DFT results

SevenNet-l3i5 (machine-learned potential) run on MgCd2Zn2HgO6 (space group Cm, no. 8) finished: V/N = 14.8 Å³/atom